Calculations on tetragonal MgZn$_{3}$Te$_{4}$ in I$\bar{4}$2m (temperature: 900, bands: hse06, doping: 19) with Boltzmann transport with scattering in proportion to the density of states (r2SCAN's bands fitted to HSE06's, with spin-orbit coupling) yield a thermoelectric power for 10¹⁹ electrons/cm³ at 900 K in the DOS scattering model of -146 μV/K and a Seebeck coefficient at 900 K and a hole concentration of 10¹⁹ cm⁻³ (scattering rate proportional to the DOS) of 368 μV/K.